Computed values

N12-SX gives the (001) surface of IrSbTe (P213) (9.6 Å film) a calculated direct band gap of 0.850 eV.
r2SCAN meta-GGA gives the Cr_Ru defect in FeSi-type RuGe (1 in 16) a lattice parameter a of 4.855 Å, an average bond length at the dopant site (13 nearest neighbors) of 2.768 Å and a relative change in volume per atom of 0.035 %.